{"formula": "4H-SiC", "sg": "P63mc", "case": "interstitial Ir, 4H polytype, charge +2, spin 1/2, about Cs symmetry, nucleus: C with 4 Si at 1.86 to 2.04 Å and 1 Ir at 2.22 Å, 2.22 Å from the atom with the most spin", "xc": "DD-PBE0 on HSE06 geometries", "remark": "this charge is never the stable one; sensitive to the k-mesh", "isotropic ¹³C hyperfine coupling a [MHz]": 30.2, "axial ¹³C hyperfine coupling b (A∥ = a + 2b) [MHz]": 5.75, "net spin on the atom (in its Voronoi cell) [electrons]": 0.062}
{"formula": "cubic diamond (C)", "case": "complex of substitutional tin and substitutional magnesium (Sn_C–Mg_C), charge +2, spin 1, about C3v symmetry, nucleus: C with 3 C at 1.50 to 1.51 Å and 1 Sn at 2.01 Å, with the most spin, mean of 3 alike", "xc": "DD-PBE0 on HSE06 geometries", "remark": "probably depends on the cell's size", "isotropic ¹³C hyperfine coupling a [MHz]": 16.5, "axial ¹³C hyperfine coupling b (A∥ = a + 2b) [MHz]": 12.9, "net spin on the atom (in its Voronoi cell) [electrons]": 0.214}